Simulation summary

Within r2SCAN with HSE06 band edges, a W_Sb center in Ba2NdSbO6 (R-3) (remark: further charges may be stable; 4f levels left out) is found to have a transition level above valence band (+1/0) of 4.21 eV and a transition level below conduction band (+1/0) of 1.51 eV.
A F_O center in α-PtO2 (P63mc) (2a (0, 0, 0.11)) was studied in DFT-HSE06, where its transition level above valence band (0/-1) equals 2.35 eV and its transition level below conduction band (0/-1) equals 0.70 eV.
A Te_Sb center in YSbS3 (P21/m) was studied in DFT-HSE06 (remark: further charges may be stable), where its transition level above valence band (+1/-1) equals 0.79 eV and its transition level below conduction band (+1/-1) equals 0.59 eV.
A Se_i center in ordered BaSe0.8S0.2 (Immm) was studied in DFT-HSE06, where its transition level above valence band (+2/0) equals 0.23 eV, its transition level above valence band (0/-2) equals 2.56 eV and its transition level below conduction band (0/-2) equals 0.28 eV.
Within r2SCAN with HSE06 band edges, V on Sr's site in BaSr3F8 (Pm-3m) is found to have a transition level above valence band (+3/+2) of 1.51 eV, a transition level below conduction band (+3/+2) of 7.12 eV, a transition level above valence band (+2/+1) of 2.91 eV, a transition level below conduction band (+2/+1) of 5.72 eV, a transition level above valence band (+1/0) of 5.51 eV and a transition level below conduction band (+1/0) of 3.11 eV.
Within DFT-HSE06, a V_W center in 2H-WTe2 is found to have a transition level above valence band (+2/+1) of 0.01 eV, a transition level below conduction band (+2/+1) of 1.23 eV, a transition level above valence band (+1/0) of 0.31 eV, a transition level below conduction band (+1/0) of 0.93 eV, a transition level above valence band (0/-1) of 0.72 eV and a transition level below conduction band (0/-1) of 0.52 eV.
A F_Te center in Nb2SiTe4 (P21/c) (4e Wyckoff site, (x, y, z) = (0.38, 0.52, 0.62)) was studied in DFT-HSE06, where its transition level above valence band (0/-1) equals 0.29 eV and its transition level below conduction band (0/-1) equals 0.09 eV.
Within DFT-HSE06, Sb on Ga's site in Ga4Sb3As (I-42m) is found to have a transition level above valence band (+2/+1) of 0.43 eV, a transition level below conduction band (+2/+1) of 0.45 eV, a transition level above valence band (+1/0) of 0.78 eV and a transition level below conduction band (+1/0) of 0.10 eV.
Within DD-RSH-CAM, interstitial H in Bi4Cu4S9 (Pnma) is found to have a transition level above valence band (+1/-1) of 1.60 eV and a transition level below conduction band (+1/-1) of 0.14 eV.
Within r2SCAN with HSE06 band edges, an O_i center in alpha-BaHf(PO4)2 (remark: further charges may be stable) is found to have a transition level above valence band (+2/+1) of 0.16 eV.
Within r2SCAN with HSE06 band edges, a Nb_Sn center in spinel Sn3N4 (8a (0.12, 0.12, 0.12)) (remark: further charges may be stable) is found to have a transition level above valence band (+1/0) of 1.63 eV and a transition level below conduction band (+1/0) of 0.01 eV.
A Se_B center in chalcopyrite CuBSe2 (I-42d) was studied in DFT-HSE06, where its transition level above valence band (+1/0) equals 0.13 eV, its transition level below conduction band (+1/0) equals 2.27 eV, its transition level above valence band (0/-1) equals 0.92 eV, its transition level below conduction band (0/-1) equals 1.47 eV, its transition level above valence band (-1/-2) equals 1.51 eV and its transition level below conduction band (-1/-2) equals 0.88 eV.
Within DD-RSH-CAM, O vacancy in β-V2O5 (P21/m) (site 2e at 0.68 0.25 0.0) (remark: further charges may be stable) is found to have a transition level above valence band (+2/+1) of 1.28 eV.
Within PBE0, Mg on Al's site in rhombohedral LaAlO3 (R-3c) is found to have a transition level above valence band (+2/+1) of 0.50 eV, a transition level above valence band (+1/0) of 0.58 eV and a transition level above valence band (0/-1) of 0.67 eV.
A Cr_Ga center in BiGaTeO6 (P312) was studied in DD-RSH-CAM, where its transition level above valence band (+1/0) equals 0.27 eV.
Ge vacancy in Mg2GeO4 (Pnma) was studied in DFT-HSE06 (remark: further charges may be stable), where its transition level above valence band (+1/0) equals 2.16 eV, its transition level below conduction band (+1/0) equals 3.31 eV, its transition level above valence band (0/-2) equals 3.23 eV and its transition level below conduction band (0/-2) equals 2.24 eV.